At the HSE level, MoPt3Ni3 (P63/m, no. 176) shows a density of states N(E) averaged over approximately E_F ± 0.4 eV of 0.527 states/eV per atom.
According to HSE, Au8CuIn2(001) surface (Immm, no. 71) (5.9 Å film) (remark: doubtful) has a work function φ of 4.63 eV.
According to OFR2, Te_I in Zr2IBr5 (Amm2, no. 38) (1 in 4) (remark: doubtful: it includes the strain energy of another functional's geometry) has a ΔE_sub of 0.51 eV.
At the DFT-LDA level, Pt_Ru in TaRuCoZn (F-43m, no. 216) (1 in 8) (remark: doubtful: it includes the strain energy of another functional's geometry) shows a ΔE_sub of -0.13 eV.
According to PET-OMat-S (machine-learned potential), Ca2Mg3Y (P4/mmm, no. 123) has a VRH shear modulus G of 14.81 GPa, a Hill-averaged Young's modulus of 37.78 GPa, a C11 of 36.86 GPa, a C12 of 24.65 GPa, a C13 of 23.71 GPa and a C33 of 34.65 GPa.
At the r²SCAN level, MgCuMn3O8 (C2/m, no. 12) shows a density of states N(E) averaged over approximately E_F ± 0.4 eV of 0.218 states/eV per atom, a spin polarization around the Fermi energy of -40.11 % and a highest spin moment of any atom of 2.761 μB.
According to HSE, Co3PtNi3(0001) surface (P63/m, no. 176) (10.2 Å film) (remark: doubtful: it includes the strain energy of another functional's geometry) has an E_surf of 1.33 J m-2.
According to HSE, CaBe2Ge2-type SrPd2Sb2(100) surface (11.6 Å film) has a calculated bandgap of 0.00 eV. In the lab, bulk SrPd2Sb2 (CaBe2Ge2 type, P4/nmm) shows a band gap of 0 eV (a metal, no gap).